{"compound": "corundum (aluminium oxide)", "system": "ruthenium in an interstitial position, charge -2, atom: O with 4 Al at 1.80 to 2.33 Å, 1 Ru at 2.03 Å and 2 O at 2.20 to 2.28 Å, part of the defect", "method": "r2SCAN meta-GGA", "ground-state q_Bader(O) [e]": -1.55, "shift in the QTAIM atomic charge of O from its value in the defect-free crystal [e]": 0.12}
{"compound": "orthorhombic titanium disilicide", "space_group": "#70", "system": "silicon monovacancy, a < b < c", "method": "r2SCAN meta-GGA", "remark": "this method missed its lab check on diffusion in compounds", "effective formation energy at 300 °C and exact stoichiometry [eV]": 2.46}
{"compound": "low-density a-InGaZnO4 (ρ = 5.24 g/cm³)", "system": "Ga atom (bonded to 4 O; 3.94 Å from the defect) at interstitial H (charge -1; as H on metal; nearest metals In at 1.8 Å, In at 2.9 Å, Zn at 3.3 Å, In at 3.4 Å and Zn at 3.5 Å)", "method": "LAK on r2SCAN geometries", "remark": "such values missed their lab check; a learned potential made the glass; usually not the lowest form at this charge", "nuclear quadrupole coupling constant C_Q of ⁷¹Ga [MHz]": 14.5}
{"compound": "amorphous HfO2 surface with an OH density of 6.7 nm⁻²", "system": "reaction Hf(NMe2)4 → HfC8H24N4(H)* (in which the surface's O-H bond parts, with what it took from the surface in brackets; Hf(NMe2)4 = tetrakis(dimethylamido)hafnium) at a full inhibitor layer of butylphosphonic acid (bound by BuPO3H2 + OH* → PC4H10O3* + H2O; 3.3 per nm²), less one molecule per cell,, surface cell area 1.19 nm²", "method": "rev-vdW-DF2//r2SCAN+rVV10", "remark": "not checked against measurements; from a constrained structure, not a true saddle; one patch of a glass that a learned potential made", "apparent activation energy relative to the separated reactants [eV]": -0.73, "ΔE_TS = E_TS(with inhibitor) − E_TS(without inhibitor), best site on each surface [eV]": 1.14}